First-principles data

V4CH3 in R-3m by r²SCAN -> magnetisation 0.19 T, spin polarisation at Fermi level -20 %
Sc3Ag4Ge2 in P-62m by r²SCAN -> states at the Fermi level 0.39 per eV per atom
CoFeTi4S8 in P-1, #2 by r²SCAN -> mean Bader charge (Co) 0.80 e, mean Bader charge (Fe) 1.02 e, mean Bader charge (Ti) 1.73 e, mean Bader charge (S) -1.09 e
RbAc2CoO5 in P4/mbm, #127 by r2SCAN+U -> sizes of spin moments (with spin-orbit coupling, Co) 1.74 μB, net spin moment (with spin-orbit coupling) 2.00 μB per formula unit
Ti4VSi3 in I4/mcm by r²SCAN -> field gradient Vzz (Ti) -0.94 ×10²¹ V/m², field gradient's asymmetry (Ti) 0.87, quadrupole coupling size (Ti) 5.63 MHz, highest NQR line (Ti) 1.11 MHz, field gradient Vzz (V) -3.46 ×10²¹ V/m², field gradient's asymmetry (V) 0.00
Mg2RhP in Amm2 by r²SCAN -> volume 17.0 Å³/atom
C14H32B2CoO18 in P-1, #2 by r2SCAN+rVV10 -> calculated band gap 1.87 eV
ZnCoP2O7 in P-1 by r2SCAN+U -> electrons per atom (filled shells, Zn 3d) 10, band centre from the valence band top (filled shells, Zn 3d) -5.04 eV, electrons per atom (filled shells, Co 3d) 7.2, band centre from the valence band top (filled shells, Co 3d) -2.33 eV, electrons per atom (filled shells, P 3p) 1.1, band centre from the valence band top (filled shells, P 3p) -6.25 eV
(NH4)2Ge7O15 in C2/c, #15 by r²SCAN -> r2SCAN gap without the coupling 3.68 eV
Ag2CuGeS4 in I-4 by r²SCAN -> quadrupole coupling size (Ge) 0.913 MHz, highest NQR line (Ge) 0.152 MHz, field gradient Vzz (S) 12.2 ×10²¹ V/m², field gradient's asymmetry (S) 0.10, quadrupole coupling size (S) 20.4 MHz, highest NQR line (S) 10.2 MHz
Bi2Te3 (bismuth telluride) in Fmm2, #42 by r2SCAN+rVV10 -> electrons per atom (filled shells, Bi 6s) 2.0, band centre from the valence band top (filled shells, Bi 6s) -10.87 eV, electrons per atom (filled shells, Bi 6p) 2.6, electrons per atom (filled shells, Te 5s) 1.9, band centre from the valence band top (filled shells, Te 5s) -10.75 eV, electrons per atom (filled shells, Te 5p) 4.3
La2Rh3Ge5 in Ibam, #72 by r²SCAN -> states at the Fermi level 0.45 per eV per atom
Pd2Au3Ga2 in C2/m by r²SCAN -> nearest neighbours (Pd–Ga) 2.57 Å, nearest neighbours (Au–Ga) 2.63 Å
CoBiSb in Pmn21, #31 by r²SCAN -> shear modulus 53.9 GPa, Young's modulus 136 GPa, Poisson ratio 0.26, density 10 g/cm³, hydrostatic bulk modulus 93.9 GPa, universal anisotropy index 1.7
CuIr5S8 in F-43m, #216 by r²SCAN -> plasma frequency 1.24 eV, rms Fermi velocity 1.62 ×10⁵ m/s, resistivity times mean free path 57.2 ×10⁻¹⁶ Ω m², spin polarisation of current 100 %
Li2Mn(SO4)2 in P21/c by r2SCAN+U -> net moment 0.00 μB/atom
MgCN2 (magnesium cyanamide) in I-42d, #122 by r²SCAN -> volume 13.8 Å³/atom
La2PdCuGe2 in P-6m2 by r²SCAN -> shear modulus 38.9 GPa, Young's modulus 101 GPa, Poisson ratio 0.31, density 7.23 g/cm³, hydrostatic bulk modulus 84.9 GPa, universal anisotropy index 0.10
CaMn3P2 in C2/m by r²SCAN -> volume 17.6 Å³/atom
CaMgSi2P4 in I-4, #82 by r²SCAN -> nearest neighbours (Si–P) 2.22 Å, nearest neighbours (Mg–P) 2.65 Å, nearest neighbours (Ca–P) 2.82 Å
Sn6Sb2AsTe3 in C2/m, #12 by r2SCAN+rVV10 -> energy of formation -0.12 eV/atom
C22H24O4S2 in P-1, #2 by r2SCAN+rVV10 -> nearest neighbours (C–H) 1.08 Å, nearest neighbours (C–O) 1.22 Å, nearest neighbours (C–C) 1.35 Å, nearest neighbours (C–S) 1.80 Å
YSc2AlN in P4/mmm by r²SCAN -> resistivity times mean free path along worst axis 22.3 ×10⁻¹⁶ Ω m²
Cr4Rh4Pt5 in I4/m, #87 by r²SCAN -> states at Fermi level with spin-orbit coupling 0.93 per eV per atom, cohesive energy with spin-orbit coupling 4.93 eV/atom
RhCuSn4 in I4/mcm, #140 by r²SCAN -> electrons per atom (filled shells, Sn 5p) 2.6, band centre from the Fermi level (filled shells, Sn 5p) -3.93 eV
Sn4BiSb5 in I4/mmm by r2SCAN+rVV10 -> energy of formation 0.01 eV/atom
Ag2MnGaS4 in I-4, #82 by r²SCAN -> electrons per atom (filled shells, Ag 4d) 9.8, band centre from the Fermi level (filled shells, Ag 4d) -3.39 eV, electrons per atom (filled shells, Mn 3d) 5.3, band centre from the Fermi level (filled shells, Mn 3d) -2.85 eV, electrons per atom (filled shells, Ga 4s) 1.0, band centre from the Fermi level (filled shells, Ga 4s) -8.43 eV
C15H17N5O2 in P-1 by r2SCAN+rVV10 shifted to the HSE06 gap -> onset of direct absorption at 1 per μm 4.65 eV, calculated onset above band gap 0.02 eV, onset of direct absorption at 10 per μm 4.80 eV, direct absorption at 589 nm 0.00 per μm, efficiency of an ideal solar cell 0.5 μm thick by direct absorption 0.0 %
Rb2CdZn2Se4 in C2/m by r2SCAN+rVV10 shifted to the HSE06 gap -> refractive index at 589 nm (nearly perpendicular to the ab plane) 2.38, refractive index at 589 nm (at 9° from a) 2.46, refractive index at 589 nm (along b) 2.49
TiMnSi in Pnma, #62 by r²SCAN -> electrons per atom (filled shells, Ti 3d) 3.0, band centre from the Fermi level (filled shells, Ti 3d) -1.88 eV, electrons per atom (filled shells, Mn 3d) 5.8, band centre from the Fermi level (filled shells, Mn 3d) -2.79 eV, electrons per atom (filled shells, Si 3p) 3.3, band centre from the Fermi level (filled shells, Si 3p) -3.49 eV
Ca2AgCoN2 in Pmmm, #47 by HSE -> calculated band gap 1.05 eV
Cs6H3ClF2 in C2/m, #12 by r2SCAN+rVV10 -> field gradient Vzz (Cl) 0.34 ×10²¹ V/m², field gradient's asymmetry (Cl) 0.10, quadrupole coupling size (Cl) 0.675 MHz, highest NQR line (Cl) 0.338 MHz, field gradient Vzz (F) -0.124 ×10²¹ V/m², field gradient's asymmetry (F) 0.32